crystal; space group; case; functional; remark; result
β-Ga2O3; C2/m; S on O's site next to a vacancy of O, charge +2, on the O site with 4 Ga at 1.87 to 2.07 Å and the O site with 3 Ga at 1.84 to 1.94 Å, atom: Ga with 4 O at 1.84 to 2.16 Å and 1 S at 2.23 Å, 2.2 Å from the defect; r2SCAN meta-GGA; -; "net Bader charge on Ga in the ground state 1.81 e; Bader charge difference Δq of Ga (defective minus pristine crystal) -0.19 e"
zinc-blende GaP; F-43m; P on Ga's site, charge 0; r2SCAN meta-GGA; -; Ga Bader charge averaged over 3 atoms located 4.3 Å from the center of the defect 0.78 e
single Ga atom on freestanding pristine monolayer TaS2 in the 1H phase; -; where it lands; rev-vdW-DF2; -; "QB(Ga) 0.64 e; Hirshfeld spin population of Ga, N↑ − N↓ 0.00 Bohr magnetons; net magnetic moment (spin) 0 Bohr magnetons; nearest-neighbour Ga–S distance 2.71 Å; nearest-neighbour Ga–Ta distance 3.49 Å"
monoclinic InGaZnO4 (IGZO); P2/m; nearest-neighbor Al_Ga–F_O pair, Ga and Zn ordered in rows, charge +1, on the O site with 1 Ga at 1.94 Å and 3 In at 2.21 to 2.23 Å; r2SCAN meta-GGA; -; "Bader atomic charge at a single Ga site (distance to defect centre: 3.8 Å) 1.92 e; Bader atomic charge at a single O site (distance to defect centre: 3.8 Å) -1.29 e; Zn Bader charge averaged over 2 atoms located 3.9 Å from the center of the defect 1.33 e"
clean TiN(100) surface; -; Ga atom (bonded to 3 C, and to N of the surface) of intact adsorbed GaMe3, coverage 0.86 per nm²; r2SCAN on r2SCAN+rVV10 geometries; -; Ga Bader charge (ground state) 1.28 e
an extra Ga atom in borosilicate glass with four B to 15 Si; -; charge 0, mean over cells' lowest sites; r2SCAN meta-GGA; the glass is a bond-switching model; "QB(Ga) 0.38 e; net magnetic moment (spin) 1 Bohr magnetons"
zincblende gallium arsenide; -; nearest-neighbor O_As–O_As pair, charge +2, atom: Ga with 2 O at 1.98 Å and 2 As at 2.56 Å, 2.0 Å from the defect; r2SCAN meta-GGA; -; "net Bader charge on Ga in the ground state 1.16 e; Bader charge difference Δq of Ga (defective minus pristine crystal) 0.49 e"
wurtzite GaN; P63mc; As on N's site next to a vacancy of N, charge -1, atom: Ga with 2 N at 1.99 Å, 1 As at 2.33 Å and 1 Ga at 2.46 Å, 1.7 Å from the defect; r2SCAN meta-GGA; -; "net Bader charge on Ga in the ground state 0.88 e; Bader charge difference Δq of Ga (defective minus pristine crystal) -0.73 e"